First-principles data

At the r2SCAN ΔSCF level, the C_Al–Si_Al center in alpha-Al₂O₃ (R3̄c) (charge 0, atom: Si with 6 O at 1.76 to 1.87 Å, part of the defect) (remark: such values missed their lab check; the frozen core may make Si's shifts 10 to 20% too large) shows a Si 2p BE shift referenced to the silicon-on-aluminum defect with charge +1 of -0.94 eV, a Si 2p BE shift due to initial-state effects, relative to the Si-on-Al defect at q = +1 of -0.98 eV and a final-state relaxation contribution to the Si 2p BE shift (reference: Si on the Al sublattice at charge +1) of 0.04 eV.
According to ωB97X-D3(BJ), the formation of Nb(SiCl₂CH₃)(CH₃)₂Cl₂ from Nb(CH₃)₃Cl₂ and SiCl₂ via gas-phase insertion has a molar activation entropy from infinitely separated reactants along the singlet reaction path at 1 bar and 298 K of -169.0 J/(mol K) and a zero-point energy correction to the activation enthalpy from separated reactants (singlet pathway) of 5.5 kJ mol⁻¹.
According to r2SCAN + T-matrix and Boltzmann transport, Cl_P in zinc-blende GaP (F4̄3m) (1×10²⁰ cm⁻³ neutral defects, Cl displaced from the lattice site after relaxation) (remark: this method missed its lab check; rough, as an atom is too loosely held to be harmonic) has a mode-averaged phonon-defect scattering rate at ν = 0.5 THz of 0.18 ns⁻¹, a mode-averaged phonon-defect scattering rate at ν = 1 THz of 4.9 ns⁻¹, a mode-averaged phonon-defect scattering rate at ν = 1.5 THz of 120 ns⁻¹, a mode-averaged phonon-defect scattering rate at ν = 2 THz of 160 ns⁻¹ and a mode-averaged phonon-defect scattering rate at ν = 3 THz of 76 ns⁻¹.
At the PBEsol ΔSCF on r2SCAN geometries level, the B_Mg–Li_Mg center in periclase (MgO) (charge 0, atom: Li with 6 O at 2.00 to 2.24 Å and 1 B at 2.43 Å, part of the defect) (remark: such values missed their lab check, which had only other elements) shows a Li 1s BE shift referenced to the lithium-on-magnesium defect with charge -1 of 0.62 eV.
At the finite-field PBEsol level, those unreacted O-H bonds that were held in place (1 per cell) around the step O-H* + O-AlMe2* → (O)2AlMe* + CH4 (earlier: AlMe3 monomer binds at O-H and loses Me as CH4) on amorphous InGaZnO₄ with 6.9 OH/nm² (lateral cell size 1.2 nm²) (remark: not checked against measurements; one small patch, and a learned potential made the glass; another conformer than in r2SCAN+rVV10; the product may have lower forms; each bond is taken as a local mode) shows a total IR int. of their str. modes (after step, out-of-plane E-field) of 18 km/mol.
According to RPBE, an isolated Pd atom adsorbed at the B-type ledge of Pt(111) (triangular microfacet geometry) (remark: the program warned about an electronic state) has an energy change on moving from the terrace to the foot of the step of -0.452 eV.
According to DFT-HSE06, Ta on In's site in zinc-blende InP (F-43m) (net spin 0 μB at charge +2 and 1 μB at charge +1) (remark: from an extrapolated curve; such barriers missed their lab check, and real ones can be far lower) has a classical barrier to electron trapping by the defect in charge state +2, from configuration-coordinate curves of 0.74 eV.
According to optB88-vdW//rev-vdW-DF2, the reaction SiH3N(CH3)2* → N(CH3)2* + SiH3* on Si-terminated IrSi(011) (axes b < a < c) precovered with 3.8 N(CH3)2 per nm² (simulation cell of 1.57 nm² in the surface plane) (remark: the same calculation in rev-vdW-DF2 missed its lab check on clean surfaces' barriers; the layer rearranges into a higher form than its reference, and a lower one may exist; it may split as it lands; only an estimate, as no saddle converged) has an activation energy (Ea) relative to the adsorbed reactant state of 0.42 eV.
According to DFT-r2SCAN, polar Pca2₁ ZrO₂ with cation-site fractions of 3.12% Ba and 3.12% Mo (unstressed, one Zr₃₀BaMoO₆₄ special quasi-random structure, single-domain, long axis labelled 1, positive 3 along the polarization relative to the fluorite parent phase) (remark: not checked against measurements; uncertain, as one strain is very soft) has a d33 of -4.1 pm/V, a d31 of -15.8 pm/V, a d32 of -1.7 pm/V, a d15 of -8.7 pm/V and a d24 of 10.1 pm/V.
According to DFT-r2SCAN, S bound to the Ti vacancy in TiAlN₂ (I4₁/amd) (S with 2 N neighbours, one Al atom relocated onto the Ti sublattice, energy includes vacancy creation, S sourced from H₂S with H₂ evolved, removed Ti to its pure element) (remark: not checked against measurements) has an E_sol (no ZPE) of 7.23 eV and a dissolution energy including zero-point vibrational energy of 7.17 eV.
At the r2SCAN+rVV10 level, a C atom (bonded to 3 H and N; C-N 1.38 Å; one of 3 alike) of intact adsorbed Al(NMe2)3 on Ir(111)-(2×2)-O (θ = 1/4, fcc sites) (adsorbate coverage of 0.98 per nm²) shows a shortest C–H bond of 1.09 angstrom, a maximum bond distance r_max(C–H) of 1.23 angstrom and a vertical position with respect to the top non-H surface atom prior to adsorption of 1.7 angstrom.
At the PBEsol (partly with r2SCAN force constants) + T-matrix and Boltzmann transport level, Si_Zr in m-ZrO₂ (neutral, Si relaxed off-center, defect concentration 1 × 10²⁰ cm⁻³, directionally averaged) (remark: the same calculation in r2SCAN missed its lab check; the host's anharmonic force constants fit less well than usual) shows a LTC at 300 K with the defect modelled solely by its mass difference ΔM of 10.4 W/mK and a κ_lat at 300 K with the defect modeled as a pure force-constant perturbation of 8.11 W/mK.
According to r2SCAN molecular dynamics, the recoil ejection of H2O from the surface of rearranged form of bare monoclinic HfO2(001), then modified (added HCl: 11.4 per nm²) (kick along the outward normal to the group H2O as a whole, which has 1 O-Hf bond to the surface and whose O lies 2.31 Å below the highest atom, 1.06 nm² cell at 0 K, one trajectory after a recoil of 1.796 eV) (remark: may be off, as the trajectory didn't conserve energy well) has a perpendicular kinetic energy E⊥ of H₂O at 11.8 fs of 1.62 eV, a perpendicular kinetic energy E⊥ of H₂O at 25.3 fs of 1.21 eV, a perpendicular kinetic energy E⊥ of H₂O at 40.3 fs of 0.80 eV, a perpendicular kinetic energy E⊥ of H₂O at 59.8 fs of 0.46 eV, a perpendicular kinetic energy E⊥ of H₂O at 85.3 fs of 0.26 eV and a perpendicular kinetic energy E⊥ of H₂O at 119.8 fs of 0.16 eV.
At the HSE06 ΔSCF on r2SCAN+rVV10 geometries level, an N atom (in a molecule with no bond to the surface; bonded to 2 C and Ta; N-C 1.45 to 1.46 Å, N-Ta 1.98 Å) of intact adsorbed Ta(NMe2)5 on β-Si3N4(0001) with 6.0 NH2 and 6.0 NH per nm² (coverage 0.67 per nm²) (remark: not checked against measurements) shows a core-level N 1s binding-energy shift (relative to N bonded to 2 C and Ta in gaseous Ta(NMe2)5, 1.45, 1.45 and 1.98 Å from its heavy neighbours) of -0.96 eV.
At the RPBE//rev-vdW-DF2 level, the reaction Rh(hfac)(CO)2* → Rh(hfac)(CO)* + CO* on Rh(211) precovered with 5.6 NH per nm² (1.78 nm² cell, hfac: hexafluoroacetylacetonate) (remark: the top lies below the separated reactants or products) shows a transition-state energy relative to the gas-phase reactant of -0.46 eV.
According to r2SCAN ΔSCF, an In atom (with a share of the trapped electrons; neighbours O at 2.07, 2.20, 2.30 and 2.44 Å; nearest metal In at 2.90 Å; 1.64 Å from the defect) at an O vacancy with one H 2.5 Å away (charge -1; as H on metal; the missing O was bonded to 3 In and 1 Zn; the metals nearest to the vacant site are In at 1.6 Å, In at 1.8 Å, Zn at 2.7 Å, In at 2.7 Å and In at 3.3 Å) in amorphous In-Ga-Zn oxide (In:Ga:Zn = 5:1:3) (remark: not checked against measurements; a learned potential made the glass; metals trap two of the electrons, and in HSE06 such forms are almost never as stable as charge +1; without the cell's charged background, about 0.2 eV higher per unit of positive charge) has an In 3d core-level shift (CLS) from the mean In binding energy in the pristine film of -0.05 eV.